Within transition-state theory on optB88-vdW//r2SCAN+rVV10 (no better than guessing on published processes), the initial uptake of bis(ethylbenzene)molybdenum after the inhibitor 3-hexyne (100 Pa; a full layer wherever it stays) on bare Mo(110) against amorphous Si₃N₄ having 4.3 NH₂ and 4.3 NH sites per nm² (under 10 Pa of precursor) (remark: r2SCAN+rVV10 missed its lab check on sticking probabilities; first steps on ideal surfaces, not a film's selectivity; one patch of a glass that a learned potential made; the slab has a lower form; this approach missed its lab check on selectivity; uptake on Mo(110) is rough; uptake on Si3N4 is rough) is found to have a log10 of the uptake rate ratio of Mo(110) to Si₃N₄ at 150 °C of -3.4, a log10 of the uptake rate ratio of Mo(110) to Si₃N₄ at 250 °C of -2.6 and a log10 of the uptake rate ratio of Mo(110) to Si₃N₄ at 350 °C of -2.0.